Calculated properties

Sr5Sm2O8 (strontium samarium oxide) in P-3m1
functional: DFT (r2SCAN)
formation energy: -3.1 eV per atom

Li5Lu5Mg2O12 in Pmma
functional: r2SCANh
formation energy: -3.1 eV per atom

aluminum monoselenide in P6_3/mmc, non-spin-polarized
functional: r2SCAN+rVV10
formation energy: -0.8 eV per atom

intermetallic CaPt2Al in R-3m
functional: DFT-PBE
formation energy: -1.0 eV per atom

Rb2Mn3Te4 (rubidium manganese telluride) in C222
functional: r2SCAN+rVV10
formation energy: -0.9 eV per atom

Ba2FeF6 (barium iron fluoride) in I4/mmm
functional: DFT (r2SCAN)
formation energy: -3.6 eV per atom

Ni3Ge (nickel germanide) in I4/mmm
functional: DFT (r2SCAN)
formation energy: -0.2 eV per atom
expt.: Ni3Ge (Pm-3m): formation enthalpy = -117 kJ/mol

Rh2MnSb (rhodium manganese antimonide) in I4/mmm
functional: r2SCAN+rVV10
formation energy: -0.5 eV per atom

MgFeMo2O8 in P1
functional: r2SCAN+U
formation energy: -2.1 eV per atom

Sc3OsC4 (scandium osmium carbide) in Immm
functional: DFT (r2SCAN)
formation energy: -0.6 eV per atom

MgV2O3 (magnesium vanadium oxide) in P6_3/mcm
functional: r2SCAN+U
formation energy: -2.4 eV per atom

Li6Ni13O32Si6 in P-1
functional: r2SCAN+U
formation energy: -1.9 eV per atom

CsPdAuCl6 (cesium palladium gold chloride) in F-43m
functional: r2SCAN+rVV10
formation energy: -0.9 eV per atom

intermetallic Cs3AgPb4 in Pmmn
functional: DFT (r2SCAN)
formation energy: -0.3 eV per atom

intermetallic Ba2AuBi in Fm-3m
functional: r2SCAN+rVV10
formation energy: -1.0 eV per atom

Li4EuSb2 (lithium europium antimonide) in R-3m
functional: r2SCAN+rVV10
formation energy: -0.9 eV per atom

SrCu2S2 (strontium copper sulfide) in I4/mmm
functional: r2SCAN+rVV10
formation energy: -1.1 eV per atom

KRu2Sb2 (potassium ruthenium antimonide) in I4/mmm
functional: r2SCAN+rVV10
formation energy: -0.2 eV per atom

intermetallic La3Au4InSn2 in P3m1
functional: DFT (r2SCAN)
formation energy: -0.8 eV per atom

K4MgCr2F11 (potassium magnesium chromium fluoride) in C2/c
functional: r2SCAN+U
formation energy: -3.2 eV per atom

Rh2Ge in I4/mmm
functional: DFT (r2SCAN)
formation energy: -0.3 eV per atom

CsLaHf2S6 in P-31m
functional: DFT (r2SCAN)
formation energy: -2.0 eV per atom

BIN in P2_1/c
functional: rev-vdW-DF2
formation energy: -0.9 eV per atom

TaReB in P-62m
functional: DFT-PBE
formation energy: -0.6 eV per atom

Sr4FeO5 (strontium iron oxide) in Cmcm
functional: r2SCAN+rVV10
formation energy: -2.7 eV per atom

BaAu2Ge2 in I4/mmm
functional: DFT (r2SCAN)
formation energy: -0.5 eV per atom

Nd3Ta2N6 (neodymium tantalum nitride) in I4/mmm
functional: DFT-PBE
formation energy: -1.3 eV per atom

La2YMn3O9 (lanthanum yttrium manganese oxide) in Pnma
functional: r2SCAN+U
formation energy: -3.0 eV per atom

stannous bromide in Pnma
functional: r2SCAN+rVV10
formation energy: -0.8 eV per atom
expt.: formation enthalpy = -260.2 kJ/mol (298 K)

Rb2MnCl6 (rubidium manganese chloride) in Fm-3m
functional: r2SCAN+U+rVV10
formation energy: -1.7 eV per atom

Br3XeY in I4_132
functional: r2SCAN+rVV10
formation energy: -1.7 eV per atom

Cr3Si-type PbZr3
functional: DFT (r2SCAN)
formation energy: -0.2 eV per atom